First-principles data

When Rh₂MoMn [P4/mmm, no. 123] is calculated with PBEsol (remark: not the ground state; without LO-TO splitting), the highest zone-center phonon frequency is 270 cm⁻¹.

When Cd4Te3Se [P-43m] (-1.6% biaxial strain in the (001) plane) is calculated with PBEsol, the volume is 32.0 Å³ per atom.

When Al₄ScY [Pmma, no. 51] is calculated with PBEsol, the formation energy is -0.52 eV per atom.

When a sheet of Re₂S₂SeTe (on the lattice of W2S2SeTe) is calculated with LDA, the theoretical band gap is 0.00 eV.

When AlCr₂ [P3̄m1, no. 164] (spins up-up-down) is calculated with LDA (remark: doubtful: it includes the strain energy of another functional's geometry), the energy relative to the parallel start is -0.025 meV per Cr atom.

When Ti4VGe3 [I4/mcm] (-1.2% uniaxial strain along [110]) is calculated with PBEsol, the density of states within about 0.4 eV of the Fermi level is 0.869 states/eV per atom, the energy relative to the unstrained cell is 2.117 meV/atom and the uniaxial stress, positive in tension is -3.579 GPa.

When AlCd₃Pt₄ [I4/mmm, no. 139] is calculated with r2SCAN+SOC, the density of states within about 0.2 eV of the Fermi level is 0.238 states/eV per atom.

When W₅Ta₄Cu [P4/mmm, no. 123] is calculated with PET-OMAD-S (machine-learned potential), the elastic constant C44 is 71.28 GPa, the Poisson's ratio (Hill average) is 0.372, the longitudinal speed of sound in a polycrystal is 4.248 km/s, the transverse speed of sound in a polycrystal is 1.917 km/s and the elastic Debye temperature is 255.6 K.

We ran revTPSS on Zr2Si [I4/mcm] and found that its density of states within about 0.2 eV of the Fermi level is 0.499 states/eV per atom.

We ran r2SCAN on RhPdAs [P4/nmm] (+0.8% uniaxial strain along [100]) and found that its volume is 15.6 Å³ per atom.

When ReNb₈ [I4/mmm, no. 139] is calculated with PBEsol, the lattice constant a is 9.771 Å, the lattice constant c is 3.222 Å, the density is 10.04 g/cm³ and the mean distance to the nearest neighbour is 2.781 Å.

We ran PBEsol on Nb4O5 [P42/nmc] and found that its reflectance at 589 nm is 44.59 %, its refractive index at 589 nm is 4.301, its refractive index at 193 nm is 1.961 and its extinction coefficient at 193 nm is 1.271.